Computed values

| Compound | Space group | Method | Remark | Formation energy [eV/atom] |
|---|---|---|---|---|
| Sn3Ge5 | Amm2 | TPSS | doubtful: it includes the strain energy of another functional's geometry | 0.06 |